Simulation summary

ordered Cd<sub>0.2</sub>Hg<sub>0.8</sub>Se<sub>0.8</sub>Te<sub>0.2</sub>(1 0 0) surface (I-4m2, #119), film thickness 8.8 Å | SCAN+rVV10 | E<sub>vac</sub> − E<sub>CBM</sub> 4.71 eV